First-principles data

- MgCdZnTe3 (P3m1), neutral Zn-on-Cd antisite, 24-atom cell, from the pure elements: r2SCAN formation energy 0.0 eV
- Zr3PbO4F6 (Fm-3m, no. 225), neutral vacant F site, 28-atom cell, μi = μi(pure element): PBEsol formation energy 5.7 eV
- In3Sc4N7 (C2/m, no. 12), neutral vacant N site (site 1 of 4), 42-atom cell, μi = μi(pure element): PET-OMat-S (machine-learned potential) formation energy 3.5 eV
- BiSbTe3, neutral vacant Bi site in a sheet, 20-atom cell, μi = μi(pure element): PBE+D3(BJ) (remark: doubtful: the cell, or its vacuum, may be too small for this result) formation energy 2.4 eV